PbSiGe6 (space group I-4), +2% biaxial strain in the (001) plane by PBEsol -> lowest optical phonon frequency at Γ (imaginary shown as negative) 55.81 1/cm
arsenopyrite-type IrN2, uniaxial strain ε = +0.75% along [100] by r2SCAN -> lowest optical phonon frequency at Γ (imaginary shown as negative) 175.1 1/cm
BaLu2O3 (space group P-3m1) by PBEsol -> lowest optical phonon frequency at Γ (imaginary shown as negative) 78.63 1/cm
Al2CO (space group I-42d), uniaxial strain ε = +2% along [100] by r2SCAN -> lowest optical phonon frequency at Γ (imaginary shown as negative) 273.3 1/cm, average lattice thermal conductivity at 300 K 38.32 W/mK, lattice thermal conductivity κ_⊥ (normal to c) at 300 K 36.34 W/mK, orientation-averaged phonon thermal conductivity at 300 K for isotopically pure material 38.38 W/mK
MgV2S6 (space group C2/m) by PBEsol -> lowest optical phonon frequency at Γ (imaginary shown as negative) 77.54 1/cm
ZrNi2Si2 (space group I4/mmm) by WC -> lowest optical phonon frequency at Γ (imaginary shown as negative) 167.8 1/cm
RuPt (space group P4/mmm) by vdW-DF-cx -> lowest optical phonon frequency at Γ (imaginary shown as negative) 158.4 1/cm
FeSi-type RuSi, (111)-plane biaxial strain: -3% by GAM -> lowest optical phonon frequency at Γ (imaginary shown as negative) 186.4 1/cm
Rb2SCl6 (space group Fm-3m), uniaxial strain ε = +1% along [111] by PBEsol -> lowest optical phonon frequency at Γ (imaginary shown as negative) 50.62 1/cm, ε_∞ (isotropic average) 3.711, direction-averaged n(0) 1.926, birefringence (n_e − n_o) -0.012
AgSeO3 (space group P21/m), under biaxial strain of +4.5% in the (001) plane, other dimensions fixed by HSE06 -> lowest optical phonon frequency at Γ (imaginary shown as negative) -311.5 1/cm
ilmenite-type MnGeO3 by HSE06 -> lowest optical phonon frequency at Γ (imaginary shown as negative) 157.1 1/cm
tetragonal Fe2B (space group I4/mcm), at 8 GPa by SOGGA -> lowest optical phonon frequency at Γ (imaginary shown as negative) 206.5 1/cm
Cd2Zn3Te5 (space group I-4m2) by PET-OMat-S (machine-learned potential) -> lowest optical phonon frequency at Γ (imaginary shown as negative) 33.30 1/cm, average lattice thermal conductivity at 300 K 5.296 W/mK, lattice thermal conductivity κ_⊥ (normal to c) at 300 K 5.992 W/mK, orientation-averaged phonon thermal conductivity at 300 K for isotopically pure material 5.401 W/mK
Mg3CdZn2O6 (space group P3m1) by PET-MAD-S 1.6+D3(BJ) (machine-learned potential) -> lowest optical phonon frequency at Γ (imaginary shown as negative) 41.34 1/cm, average lattice thermal conductivity at 300 K 16.99 W/mK, lattice thermal conductivity κ_⊥ (normal to c) at 300 K 23.61 W/mK, lattice thermal conductivity κ_L along c at 300 K 3.749 W/mK, orientation-averaged phonon thermal conductivity at 300 K for isotopically pure material 18.28 W/mK
LuMo5 (space group P4/mmm), uniaxial strain ε = -0.5% along [100] by HSE06 -> lowest optical phonon frequency at Γ (imaginary shown as negative) 62.25 1/cm
BiSb3O8 (space group C2) by r2SCAN -> lowest optical phonon frequency at Γ (imaginary shown as negative) 61.78 1/cm, ε_∞ (isotropic average) 4.889, direction-averaged n(0) 2.211
Ni2SiO4 spinel, (110)-plane biaxial strain: +1.6% by HSE06 -> lowest optical phonon frequency at Γ (imaginary shown as negative) 156.3 1/cm
geikielite (MgTiO3) (space group R-3) by PBEsol -> lowest optical phonon frequency at Γ (imaginary shown as negative) 222.0 1/cm, ε_∞ (isotropic average) 4.754, direction-averaged n(0) 2.180, birefringence (n_e − n_o) -0.292; vs expt.: refractive index = 2.19 (geikielite (hexagonal), mean index)
Y4Hg3Zn (space group P4/mmm), at 8 GPa by HISS -> lowest optical phonon frequency at Γ (imaginary shown as negative) 52.67 1/cm
Lu3Zr (space group Pm-3m) by PBEsol -> lowest optical phonon frequency at Γ (imaginary shown as negative) 93.39 1/cm, λ_e-ph 0.595, mean free path of electrons at 300 K 2.725 nm
Y2ZrN3 (space group P-3m1) by r2SCAN -> lowest optical phonon frequency at Γ (imaginary shown as negative) 130.4 1/cm
GeSc2SeTe3 (space group R3m) by r²SCAN+rVV10 -> lowest optical phonon frequency at Γ (imaginary shown as negative) 26.75 1/cm
NaLiIn2Te4 (space group I-4), +1.5% [001]/[100] shear strain by PBEsol -> lowest optical phonon frequency at Γ (imaginary shown as negative) 30.44 1/cm, ε_∞ (isotropic average) 6.807, direction-averaged n(0) 2.609
MnGa (space group P213) by HSE06 (remark: doubtful) -> lowest optical phonon frequency at Γ (imaginary shown as negative) 20.96 1/cm
wurtzite CdSe (space group P63mc), -0.5% biaxial strain in the (10-10) plane by r2SCAN -> lowest optical phonon frequency at Γ (imaginary shown as negative) 33.26 1/cm, average lattice thermal conductivity at 300 K 7.569 W/mK, lattice thermal conductivity κ_⊥ (normal to c) at 300 K 7.439 W/mK, lattice thermal conductivity κ_L along c at 300 K 7.829 W/mK, orientation-averaged phonon thermal conductivity at 300 K for isotopically pure material 7.748 W/mK; vs expt.: unstrained CdSe (hexagonal, point group 6mm, P63mc): thermal conductivity = 6.2 W/(m K) (single crystal, in the basal plane, 293 K), thermal conductivity = 6.9 W/(m K) (single crystal, along c, 293 K); unstrained CdSe (wurtzite, P63mc): thermal conductivity = 6.2 W/(m K) (single crystal)
NaSbS2 (space group C2/c) by PBEsol -> lowest optical phonon frequency at Γ (imaginary shown as negative) 61.32 1/cm, average lattice thermal conductivity at 300 K 1.853 W/mK, orientation-averaged phonon thermal conductivity at 300 K for isotopically pure material 1.859 W/mK
Li2TlSbO4 (space group I-42m) by r²SCAN+D4 -> lowest optical phonon frequency at Γ (imaginary shown as negative) 73.99 1/cm, ε_∞ (isotropic average) 4.316, direction-averaged n(0) 2.078, birefringence (n_e − n_o) -0.039
orthorhombic NaBF4 by r2SCAN -> lowest optical phonon frequency at Γ (imaginary shown as negative) 41.00 1/cm
CaTiNi2 (space group P4/mmm) by MACE-MPA-0 (machine-learned potential) -> lowest optical phonon frequency at Γ (imaginary shown as negative) 99.27 1/cm
Co2TaSi2 (space group I4/mmm) by PET-OMat-S (machine-learned potential) -> lowest optical phonon frequency at Γ (imaginary shown as negative) 117.5 1/cm
MoIrGe (space group F-43m) by PBEsol -> lowest optical phonon frequency at Γ (imaginary shown as negative) 203.0 1/cm, λ_e-ph 0.538, mean free path of electrons at 300 K 3.780 nm
Zn2HfO4 (space group Fd-3m) by PBEsol -> lowest optical phonon frequency at Γ (imaginary shown as negative) 105.6 1/cm, ε_∞ (isotropic average) 4.528, average lattice thermal conductivity at 300 K 8.007 W/mK, orientation-averaged phonon thermal conductivity at 300 K for isotopically pure material 8.059 W/mK, direction-averaged n(0) 2.128, birefringence (n_e − n_o) 0.000